DFT results

(-111) surface of monoclinic HfO2, originally clean, then F-substituted (O replaced by 2 F, 10.7 per nm²), recoil ejection of HfF5 from the surface, whole HfF5 group kicked away from the surface along its normal, ligands shared with neighbours included, 2 Hf-F and 3 F-Hf surface bonds, Hf 1.89 Å below the topmost atom, 1.31 nm² slab cell at 0 K by DFT (r2SCAN) → mean length of its Hf-F bonds to the surface (before the kick) 2.22 Å, mean length of its F-Hf bonds to the surface (before the kick) 2.06 Å, mean Hf-F bond length within the group (before the kick) 2.03 Å, total Bader charge of the group (before the kick) -0.73 e, Bader charge of the kicked Hf (before the kick) 2.79 e, mean Bader charge of the F bonded to it (before the kick) -0.76 e